Computed values

NaLuO₂ [No. 141]
functional: r²SCAN
formation enthalpy: -3.05 eV per atom

LaNi₂Si₂ [No. 139]
functional: r2SCAN+rVV10
calculated density: 6.46 g/cc
atomization energy per atom: 5.42 eV per atom
density of states at the Fermi level: 0.475 per eV per atom